Simulation summary

Calculations on a neutral Si vacancy (site 2 of 7) in Ge5Si7 (space group Cm) (36-atom cell) with PBEsol yield an average nearest-neighbor outward relaxation at the defect site of -0.236 Å and a largest displacement magnitude among host-lattice atoms of 0.275 Å.

With PBEsol, we obtain for the neutral Si_Ge defect in SnGe₂Si₃N₈ (space group No. 5) (28-atom cell) an average nearest-neighbor outward relaxation at the defect site of -0.090 Å and a largest displacement magnitude among host-lattice atoms of 0.103 Å.

With PBE, we obtain for the neutral V_W defect (site 2 of 3) in tungsten molybdenum nitride (W₃MoN₄) (space group No. 8) (24-atom cell) an average nearest-neighbor outward relaxation at the defect site of 0.068 Å and a largest displacement magnitude among host-lattice atoms of 0.133 Å.

With PBEsol, we obtain for the neutral V_Mg defect (site 1 of 2) in intermetallic Mg₆LuSc (space group No. 187) (24-atom cell) an average nearest-neighbor outward relaxation at the defect site of -0.009 Å and a largest displacement magnitude among host-lattice atoms of 0.112 Å.

Calculations on a neutral C vacancy in Sn3SiC4 (space group P-43m) (32-atom cell) with PBE yield an average nearest-neighbor outward relaxation at the defect site of -0.039 Å and a largest displacement magnitude among host-lattice atoms of 0.145 Å.

With PBEsol, we obtain for the neutral V_N defect (site 3 of 8) in GeSi₂N₄ (space group No. 6) (28-atom cell) an average nearest-neighbor outward relaxation at the defect site of -0.089 Å and a largest displacement magnitude among host-lattice atoms of 0.188 Å.

Calculations on a neutral Ga-on-Au antisite in Au4Al5Ga3 (space group P-43m) (24-atom cell) with PBE yield an average nearest-neighbor outward relaxation at the defect site of 0.034 Å and a largest displacement magnitude among host-lattice atoms of 0.088 Å.

Calculations on a neutral Hg-on-Te antisite in Hg2SeTe (space group P3m1) (36-atom cell) with PBEsol yield an average nearest-neighbor outward relaxation at the defect site of 0.115 Å and a largest displacement magnitude among host-lattice atoms of 0.340 Å.

Calculations on the neutral V_As defect (next to 4 Al) in gallium aluminum arsenide (GaAl₄As₅) (space group No. 44) (30-atom cell) with PBEsol yield an average nearest-neighbor outward relaxation at the defect site of -0.295 Å and a largest displacement magnitude among host-lattice atoms of 0.421 Å.

Calculations on the neutral V_Li defect in ferroelectric NbLiO₃ (40-atom cell) with PBE yield an average nearest-neighbor outward relaxation at the defect site of 0.114 Å and a largest displacement magnitude among host-lattice atoms of 0.152 Å.

With PBE, we obtain for the neutral V_N defect (next to 1 Al, 2 Ga and 1 In) in indium aluminum gallium nitride (In₂AlGaN₄) (space group No. 6) (32-atom cell) an average nearest-neighbor outward relaxation at the defect site of 0.040 Å and a largest displacement magnitude among host-lattice atoms of 0.325 Å.

Calculations on the neutral V_Hf defect (site 2 of 2) in hafnium titanium nitride (HfTiN₂) (space group No. 10) (24-atom cell) with PBEsol yield an average nearest-neighbor outward relaxation at the defect site of 0.082 Å and a largest displacement magnitude among host-lattice atoms of 0.087 Å.

Calculations on the neutral Se_S defect in Al₄Se₃S (space group No. 156) (32-atom cell) with r2SCAN+D3(BJ) yield an average nearest-neighbor outward relaxation at the defect site of 0.047 Å and a largest displacement magnitude among host-lattice atoms of 0.047 Å.

With r2SCAN+rVV10, we obtain for the neutral V_Te defect (site 5 of 5) in Mo₂W₂Te₅SSe₂ (space group No. 8) (24-atom cell) an average nearest-neighbor outward relaxation at the defect site of -0.113 Å and a largest displacement magnitude among host-lattice atoms of 0.167 Å.

With LDA, we obtain for a neutral Ni vacancy (site 1 of 2) in RuNi2AgAl4 (space group P4/mmm) (32-atom cell) an average nearest-neighbor outward relaxation at the defect site of -0.010 Å and a largest displacement magnitude among host-lattice atoms of 0.085 Å.

With PBE, we obtain for a neutral Si vacancy (next to 3 Mo, 5 Si and 2 W) in W2MoSi6 (space group C222) (36-atom cell) an average nearest-neighbor outward relaxation at the defect site of -0.057 Å and a largest displacement magnitude among host-lattice atoms of 0.182 Å.

Calculations on the neutral V_Co defect in intermetallic CoAl (space group No. 123) (under -0.5% of biaxial strain in the (001) plane, 32-atom cell) with PBE yield an average nearest-neighbor outward relaxation at the defect site of -0.064 Å and a largest displacement magnitude among host-lattice atoms of 0.064 Å.

Calculations on the neutral V_O defect (site 2 of 2) in magnesium zinc oxide (MgZnO₂) (space group No. 26) (32-atom cell) with r2SCAN yield an average nearest-neighbor outward relaxation at the defect site of -0.119 Å and a largest displacement magnitude among host-lattice atoms of 0.299 Å.

With r2SCAN, we obtain for a neutral N vacancy (next to 5 Nb and 1 Ta) in TaNb3N4 (space group Imm2) (32-atom cell) an average nearest-neighbor outward relaxation at the defect site of -0.010 Å and a largest displacement magnitude among host-lattice atoms of 0.026 Å.

Calculations on the neutral V_Ta defect (site 3 of 4) in tantalum niobium nitride (Ta₅NbN₆) (space group No. 8) (24-atom cell) with PBEsol yield an average nearest-neighbor outward relaxation at the defect site of 0.104 Å and a largest displacement magnitude among host-lattice atoms of 0.162 Å.

With PBE+D3(BJ), we obtain for the neutral Sb_Te defect (site 2 of 5) in BiSb₃SeTe₅ (space group No. 8) (30-atom cell) an average nearest-neighbor outward relaxation at the defect site of -0.096 Å and a largest displacement magnitude among host-lattice atoms of 0.098 Å.

With PBEsol, we obtain for the neutral Si_Ge defect in Si₅Ge₃ (space group No. 215) (32-atom cell) an average nearest-neighbor outward relaxation at the defect site of -0.039 Å and a largest displacement magnitude among host-lattice atoms of 0.039 Å.

With r2SCAN, we obtain for the neutral V_Ba defect (site 2 of 2) in barium phosphide (Ba₃P₄) (space group No. 9) (28-atom cell) an average nearest-neighbor outward relaxation at the defect site of 0.028 Å and a largest displacement magnitude among host-lattice atoms of 0.246 Å.

With PBE+D3(BJ), we obtain for the neutral Se_S defect (site 1 of 6) in TaMo₃S₆Se₂ (space group No. 156) (36-atom cell) an average nearest-neighbor outward relaxation at the defect site of 0.044 Å and a largest displacement magnitude among host-lattice atoms of 0.049 Å.